Simulation summary

With HSE, we obtain for Al3 As6 Ga4 In1 Sb2 [Cm] (uniaxially strained by +2.4% along [100], zero transverse strain) a mean distance to the nearest neighbour of 2.524 Å, a shortest distance from Sb to its first shell of neighbours of 2.603 Å and a longest distance from Sb to its first shell of neighbours of 2.740 Å.

Calculations on Mg1 Pb4 S3 Se2 [I4mm] (shear strain of +1.5% between the [100] and [001] directions) with HSE (remark: doubtful: the cells may differ in a second way, such as a distortion that only some of them made, so their differences needn't come from the stated change) yield a mean distance to the nearest neighbour of 2.743 Å, a shortest distance from Pb to its first shell of neighbours of 2.797 Å and a longest distance from Pb to its first shell of neighbours of 3.393 Å.

Calculations on Hf1 P4 V6 [P-6m2] (in the HfCr₆P₄ lattice) with r²SCAN yield a mean distance to the nearest neighbour of 2.346 Å and a mean distance from the V site to its first shell of neighbours of 2.490 Å.

Calculations on Mg2CdZnO4 [Pm] (+1.6% uniaxial strain along [100], other dimensions held) with GGA-PBEsol yield a mean distance to the nearest neighbour of 2.000 Å, a shortest distance from Mg to its first shell of neighbours of 1.940 Å and a longest distance from Mg to its first shell of neighbours of 2.034 Å.

With rev-vdW-DF2, we obtain for Mn1 N2 Se2 [C2/m] (120° spiral spin structure) a mean distance to the nearest neighbour of 1.918 Å.

Calculations on Ag3 Au1 Sr4 [Pmm2] (in the Sr₄AuZn₃ lattice) with r²SCAN yield a mean distance to the nearest neighbour of 3.079 Å and a mean distance from the Ag site to its 2 nearest neighbours of 2.830 Å.

Calculations on Cu1 Ru4 [I4/m] (shear strain of +1.8% between the [100] and [001] directions) with r²SCAN yield a mean distance to the nearest neighbour of 2.614 Å, a shortest distance from Cu to its first shell of neighbours of 2.603 Å and a longest distance from Cu to its first shell of neighbours of 2.720 Å.

Calculations on As1 Ga1 N3 Sc3 [P3m1] (in the GaIn₃N₃As lattice) with r²SCAN yield a mean distance to the nearest neighbour of 2.160 Å and a mean distance from the Sc site to its first shell of neighbours of 2.166 Å.